{"formula": "gas-phase dissociation TiF4(NMe3) → TiF4 + NMe3", "xc": "B2GP-PLYP-D3(BJ)//ωB97X-D3(BJ)", "remark": "not checked against measurements", "bond dissociation energy (BDE) at 0 K [eV]": 1.04}
{"formula": "the gas-phase dissociation YH2(NH2) → YH(NH2) + H", "xc": "PBE0-D3(BJ)//ωB97X-D3(BJ)", "remark": "not checked against measurements", "bond dissociation energy (BDE) at 0 K [eV]": 2.91}